DFT (r2SCAN) run on AlAs2In3Sb2(11-20) (P3m1), 6.6 Å film finished: surface energy γ = 0.4 J/m²
rSCAN run on Ag2AsS4Tl(1 0 0) (I222), 10.0 Å film (remark: doubtful: it includes the strain energy of another functional's geometry) finished: surface energy γ = 0.2 J/m²
DFT (LDA) run on RbS2Sc(11-20) (R-3m), 7.6 Å film finished: surface energy γ = 0.6 J/m²
r2SCAN+D3(BJ)-ATM run on Ag2Ba4Pt(1 1 0) (C2/m), 13.5 Å film finished: surface energy γ = 0.6 J/m²
DFT-PBEsol run on Ag5Sc4Zr(1 1 0) (P4/mmm), 7.1 Å film finished: surface energy γ = 1.3 J/m²
HSE12s run on Ca3Sr7(0 0 1) (P-1), 10.2 Å film (remark: doubtful: it includes the strain energy of another functional's geometry) finished: surface energy γ = 0.4 J/m²
DFT (r2SCAN) run on FeTa5(1 0 1) (P4/mmm), 9.1 Å film finished: surface energy γ = 2.9 J/m²
DFT (r2SCAN) run on CuGeTa(0 0 1) (Pnma), 7.4 Å film finished: surface energy γ = 2.1 J/m²
optPBE-vdW run on GeZr2(1 0 0) (I4/mmm), 5.8 Å film (remark: doubtful: it includes the strain energy of another functional's geometry) finished: surface energy γ = 1.8 J/m²
HSEsol run on CaBe2Ge2-type Pd2Sb2Sr(1 0 0), 9.3 Å film (remark: doubtful: it includes the strain energy of another functional's geometry) finished: surface energy γ = 0.8 J/m²
DFT (r2SCAN) run on Fe2MnNi(11-20) (R-3m), 4.9 Å film (remark: doubtful) finished: surface energy γ = 2.1 J/m²
HISS run on Ga2Pt2Zn(1 0 0) (P4/mbm), 13.9 Å film (remark: doubtful: it includes the strain energy of another functional's geometry) finished: surface energy γ = 1.8 J/m²
DFT-PBEsol run on Ba2Zn(1 0 1) (I4/mcm), 5.5 Å film finished: surface energy γ = 0.4 J/m²
DFT-PBEsol run on AgAuSc(1 0 0) (P4/nmm), 5.3 Å film finished: surface energy γ = 1.7 J/m²
DFT-PBEsol run on VRhNiZn (P4mm), (110) surface, 7.7 Å film finished: surface energy γ = 2.3 J/m²
hybrid DFT (HSE06) run on BaSrTe2(10-10) (R-3m), 8.3 Å film finished: surface energy γ = 0.7 J/m²
DFT-PBEsol run on Al2Cu4Zn3(10-10) (P-3m1), 3.6 Å film finished: surface energy γ = 1.5 J/m²
DFT-PBEsol run on Pt4Rh(1 1 0) (I4/m), 13.1 Å film finished: surface energy γ = 2.4 J/m²
hybrid DFT (HSE06) run on HfO2(1 1 0) (Pca21), 7.2 Å film finished: surface energy γ = 1.6 J/m²
DFT-PBEsol run on Ni8Ga2Sb (C2/m), (001) surface, 16.4 Å film finished: surface energy γ = 2.2 J/m²
HSE12s run on AsHf(1 1 0) (Cmcm), 10.0 Å film (remark: doubtful: it includes the strain energy of another functional's geometry) finished: surface energy γ = 1.7 J/m²
DFT (LDA) run on RuPt (R-3m), (11-20) surface, 4.1 Å film (remark: doubtful: it includes the strain energy of another functional's geometry) finished: surface energy γ = 3.0 J/m²
BEEF-vdW run on BaCaPt(1 0 1) (P4/nmm), 12.2 Å film (remark: doubtful: it includes the strain energy of another functional's geometry) finished: surface energy γ = 0.6 J/m²
hybrid DFT (HSE06) run on PtRuScSn(1 0 0) (I-4m2), 8.6 Å film (remark: doubtful: it includes the strain energy of another functional's geometry) finished: surface energy γ = 1.8 J/m²